Calculated properties

compound & symmetry & system & functional & result \\
\hline
PtPdNi₂Si₂ & P4mm & - & DFT-r2SCAN & electronic DOS in a window of about ±0.4 eV centered on the Fermi energy 0.178 states/eV per atom; isotropic shear modulus μ (Hill approximation) 79.07 GPa; modulus of elasticity (Hill average) 211.4 GPa; C11 277.4 GPa; C12 182.5 GPa; C13 163.2 GPa \\
Na₂NbF₆ & P4₂/mnm & substitutional Sn impurity at the Nb site, 1 of 4 replaced & DFT-r2SCAN & electronic DOS in a window of about ±0.4 eV centered on the Fermi energy 0.653 states/eV per atom \\
IrPd₃ & I4/mmm & neutral Pd monovacancy (site 1 of 2), calculated in a cell of 32 atoms & DFT-PBEsol & electronic DOS in a window of about ±0.4 eV centered on the Fermi energy 1.471 states/eV per atom \\
Zr₃TiNb₂Sn₂Pb & Amm2 & - & DFT-r2SCAN & electronic DOS in a window of about ±0.4 eV centered on the Fermi energy 0.874 states/eV per atom; ΔH_mix relative to Zr₃Ti₃Sn₂Pb (P-62m) and Zr₃Nb₃Sn₂Pb (P-62m) -16.77 meV atom⁻¹ \\
BaMg₂Ge₂ & I4/mmm & substitutional Sn impurity at the Mg site, 1 of 10 replaced & TASK & electronic DOS in a window of about ±0.4 eV centered on the Fermi energy 0.287 states/eV per atom \\
B20 NiSi & P2₁3 & - & DFT (LDA) & electronic DOS in a window of about ±0.4 eV centered on the Fermi energy 0.354 states/eV per atom \\
Zr₂Si & I4/mcm & substitutional Ti impurity at the Zr site, 1 of 16 replaced & DFT-PBEsol & electronic DOS in a window of about ±0.4 eV centered on the Fermi energy 0.624 states/eV per atom \\
Ti₂Ni₉Zn & P4/mmm & neutral Zn monovacancy, calculated in a cell of 48 atoms & DFT-r2SCAN & electronic DOS in a window of about ±0.4 eV centered on the Fermi energy 0.651 states/eV per atom; spin polarization near the Fermi level -43.70 %; cell spin magnetic moment 6.564 μ_B; maximum spin magnetic moment on a single atom 0.591 μ_B \\
Ta₃W₂ & I4/mmm & - & DFT-HSE06 & electronic DOS in a window of about ±0.4 eV centered on the Fermi energy 0.766 states/eV per atom \\
Pt₇Al & Fm-3m & substitutional Ge impurity at the Al site, 1 of 4 replaced & DFT-PBEsol & electronic DOS in a window of about ±0.4 eV centered on the Fermi energy 0.964 states/eV per atom \\
Ca₂Mg₆Y & P6/mmm & neutral Mg monovacancy, calculated in a cell of 27 atoms & rVV10 & electronic DOS in a window of about ±0.4 eV centered on the Fermi energy 0.873 states/eV per atom \\
AgGeSiP₃ & Cm & substitutional Fe impurity at the Ge site, with 25% iron & MS0 & electronic DOS in a window of about ±0.4 eV centered on the Fermi energy 0.153 states/eV per atom; spin polarization near the Fermi level 28.76 % \\